Compound; Space group; Functional; Result
zirconium tin telluride ZrSnTe₃; Pnma, orthorhombic; r2SCAN+rVV10; "elastic constant C11 32.6 GPa; elastic constant C12 16.6 GPa; elastic constant C13 15.5 GPa; elastic constant C22 67.5 GPa; elastic constant C23 11.5 GPa; elastic constant C33 32.0 GPa"
scandium indium telluride Sc₅In₂Te₂; Cmce, orthorhombic; DFT-r2SCAN; "elastic constant C11 120 GPa; elastic constant C12 42.8 GPa; elastic constant C13 45.1 GPa; elastic constant C22 129 GPa; elastic constant C23 34.9 GPa; elastic constant C33 126 GPa"
delta-O₃SiSr; -; DFT-r2SCAN; "elastic constant C11 130 GPa; elastic constant C12 42.6 GPa; elastic constant C13 42.4 GPa; elastic constant C22 148 GPa; elastic constant C23 36.8 GPa; elastic constant C33 160 GPa"
Ca-Ag-Zn compound Ca₂Ag₅Zn₅; Pmmm, orthorhombic; DFT-r2SCAN; "elastic constant C11 144 GPa; elastic constant C12 55.0 GPa; elastic constant C13 59.0 GPa; elastic constant C22 113 GPa; elastic constant C23 49.9 GPa; elastic constant C33 106 GPa"
Sr-Ca-Ga compound SrCa₂Ga; Cmcm, orthorhombic; DFT-r2SCAN; "elastic constant C11 49.9 GPa; elastic constant C12 6.6 GPa; elastic constant C13 22.3 GPa; elastic constant C22 40.3 GPa; elastic constant C23 17.4 GPa; elastic constant C33 24.6 GPa"
Ca-Mg-Ni compound CaMg₃Ni; Cmmm, orthorhombic; DFT-r2SCAN; "elastic constant C11 71.5 GPa; elastic constant C12 21.8 GPa; elastic constant C13 42.2 GPa; elastic constant C22 64.5 GPa; elastic constant C23 30.7 GPa; elastic constant C33 64.9 GPa"
Zn₄(C₂O₄)(PO₄)₂·2H₂O; P2₁/c, monoclinic; r2SCAN+rVV10; "elastic constant C44 27.2 GPa; elastic constant C55 24.3 GPa; elastic constant C66 40.4 GPa; elastic constant C15 -1.0 GPa; elastic constant C25 5.3 GPa; elastic constant C35 -15.4 GPa"
C₁₇H₁₆OS; P1̄, triclinic; r2SCAN+rVV10; "elastic constant C45 -0.9 GPa; elastic constant C46 -1.0 GPa; elastic constant C56 2.5 GPa"
KLaNaO₅Ta; P4/nmm, tetragonal; DFT-r2SCAN; "elastic constant C11 177 GPa; elastic constant C12 39.6 GPa; elastic constant C13 45.8 GPa; elastic constant C33 113 GPa; elastic constant C44 31.3 GPa; elastic constant C66 29.1 GPa"
nickel arsenide Ni₃As₂; Ibam, orthorhombic; DFT-r2SCAN; "elastic constant C44 29.9 GPa; elastic constant C55 50.4 GPa; elastic constant C66 80.2 GPa"
gold indium oxide AuIn₃O₆; P1̄, triclinic; DFT-r2SCAN; "elastic constant C24 -14.8 GPa; elastic constant C25 13.4 GPa; elastic constant C26 -20.6 GPa; elastic constant C34 9.6 GPa; elastic constant C35 35.0 GPa; elastic constant C36 1.2 GPa"
Rb4SnO4; P-1; DFT-r2SCAN; "elastic constant C11 57.2 GPa; elastic constant C12 22.6 GPa; elastic constant C13 25.2 GPa; elastic constant C22 53.6 GPa; elastic constant C23 28.8 GPa; elastic constant C33 46.5 GPa"
Ca-Ag-Al compound CaAgAl; Pnma, orthorhombic; DFT-r2SCAN; "elastic constant C44 49.8 GPa; elastic constant C55 21.1 GPa; elastic constant C66 26.3 GPa"
Sc-Mg-In compound Sc₄Mg₃In₂; P3̄m1, trigonal; DFT-r2SCAN; "elastic constant C11 126 GPa; elastic constant C12 33.6 GPa; elastic constant C13 26.1 GPa; elastic constant C33 114 GPa; elastic constant C44 37.7 GPa; elastic constant C14 -16.3 GPa"
Ba₃F₃N; P2₁/m, monoclinic; DFT-r2SCAN; "elastic constant C11 74.7 GPa; elastic constant C12 31.8 GPa; elastic constant C13 32.0 GPa; elastic constant C22 86.8 GPa; elastic constant C23 37.0 GPa; elastic constant C33 67.1 GPa"
AgCuIn₂Pd₂Zr₂; P4̄m2, tetragonal; DFT-r2SCAN; "elastic constant C11 211 GPa; elastic constant C12 71.1 GPa; elastic constant C13 128 GPa; elastic constant C33 154 GPa; elastic constant C44 71.6 GPa; elastic constant C66 16.0 GPa"
C₁₁H₈CdClN₃S; P1̄, triclinic; r2SCAN+rVV10; "elastic constant C45 3.9 GPa; elastic constant C46 0.5 GPa; elastic constant C56 -0.2 GPa"
dysprosium nickel gallium selenide Dy₃NiGaSe₇; P6₃, hexagonal; DFT-r2SCAN; "elastic constant C11 96.1 GPa; elastic constant C12 33.4 GPa; elastic constant C13 40.2 GPa; elastic constant C33 101 GPa; elastic constant C44 32.4 GPa"
Cu2(SO4)3; R-3; DFT-r2SCAN; elastic constant C15 -4.5 GPa
rubidium magnesium scandium telluride RbMgScTe₃; P2₁/m, monoclinic; r2SCAN+rVV10; "elastic constant C44 16.7 GPa; elastic constant C55 13.5 GPa; elastic constant C66 19.8 GPa; elastic constant C15 -0.3 GPa; elastic constant C25 1.5 GPa; elastic constant C35 7.3 GPa"
AlPSSe₃; P1, triclinic; r2SCAN+rVV10; "elastic constant C45 -0.9 GPa; elastic constant C46 -0.3 GPa; elastic constant C56 -1.6 GPa"
Ag-Ga-Al compound AgGaAl₄; P2₁/m, monoclinic; DFT-r2SCAN; elastic constant C46 8.1 GPa
Sr-In compound SrIn₅; Cmmm, orthorhombic; DFT-r2SCAN; "elastic constant C11 48.5 GPa; elastic constant C12 29.9 GPa; elastic constant C13 36.6 GPa; elastic constant C22 56.8 GPa; elastic constant C23 32.1 GPa; elastic constant C33 41.6 GPa"
PSc₄Se₃; I4/mmm, tetragonal; DFT-r2SCAN; "elastic constant C11 219 GPa; elastic constant C12 29.1 GPa; elastic constant C13 33.4 GPa; elastic constant C33 178 GPa; elastic constant C44 39.6 GPa; elastic constant C66 41.7 GPa"